{"formula": "hydroxylated (-111) face of monoclinic-phase ZrO2 bearing 4.5 bridging OH groups per square nanometer", "case": "B atom (bonded to 3 Cl, and to O of the surface) of intact adsorbed BCl3, surface concentration Γ = 0.75 nm⁻²", "xc": "r²SCAN+rVV10", "remark": "a bond of the surface opens", "shortest bond length B-Cl [Å]": 1.88, "longest bond length B-Cl [Å]": 1.93, "bond length B-O (to the surface) [Å]": 1.40, "height above the adsorbate-free surface's top heavy atom [Å]": 0.6}